DFT results

TlNa2PTe4 (#121) was studied in r²SCAN, where its mean electron effective mass equals 0.78 m_e.

Within HISS, La2Ni2O7 (Fd-3m) is found to have a mean electron effective mass of 0.78 m_e.

BaCaMnO<sub>4</sub> (I4mm) (+1.5% strain along [001], no Poisson relaxation) was studied in PBEsol (remark: doubtful), where its mean electron effective mass equals 0.40 m_e.

Al<sub>5</sub>Ga<sub>3</sub>P<sub>6</sub>Sb<sub>2</sub> (Cm) was studied in PBEsol, where its mean electron effective mass equals 0.18 m_e.

Within HSE06, Ca<sub>2</sub>MnS<sub>3</sub> (P-3m1) (at the lattice parameters of Ca<sub>2</sub>MgS<sub>3</sub>) is found to have a mean electron effective mass of 0.41 m_e.

GaAlSTeSe (P1) (biaxially strained by -1.5% in the (100) plane) was studied in PBEsol, where its mean electron effective mass equals 0.25 m_e.

Within PBEsol, BAl6P2As5 (Imm2) is found to have a mean electron effective mass of 0.35 m_e.

Within HLE17, MgGa2GeO6 (R3) (on the lattice of MgGa2SnO6) is found to have a mean electron effective mass of 0.28 m_e.